DFT results

crystal	space group	case	functional	remark	surface energy [J/m2]
MoIn₂₂ScSe₃₀S₆	Cm	(111̄) face	r²SCAN+rVV10	-	0.47
N₄H₁₆KMgZn₆In₂F₂₁	P1	(011̄) face	r2SCAN	-	0.42
MgB2C2	Cmce	(112) surface	PBEsol	-	1.85
beta-copper monoiodide	P3̄m1	(101̄1) face	r²SCAN+D4	-	0.17
WIn₂O₄	C2	(001) face, another cut	r²SCAN+rVV10	may be polar	0.38
NiPt2	P-3m1	(0001) surface, no spin	r²SCAN+rVV10	-	1.77
ordered ZrW₁.₂₅Mo₀.₇₅	R3̄m	(022̄1) face	r2SCAN	-	3.10
Mn2Rh3Bi	P-3m1	(10-14) surface	r2SCAN	-	1.35
ReCoB	Pnma	(011) surface, no spin	r2SCAN	-	3.39
Tl2Cd13Te16	P-4m2	(201) surface	r²SCAN+rVV10	may be polar	0.44
BaSr3Te2Se2	R-3m	(01-15) surface	r2SCAN	-	0.48
Pd₃Ba₂	Cmce	(041) face	r2SCAN	-	0.75